We ran r2SCAN+rVV10 on a surface Al atom (bonded to 4 O; 2.4 Å below the adsorbate-free surface's top heavy atom) beside reacted TiCl4 (split into Cl3Ti (on Al and O) and Cl (on Al)) on bare amorphous Al2O3 (coverage 0.90 per nm²) (remark: one small patch, and a learned potential made the glass; other products may be lower) and found that its shortest bond length Al-O is 1.73 Å and its longest bond length Al-O is 1.80 Å.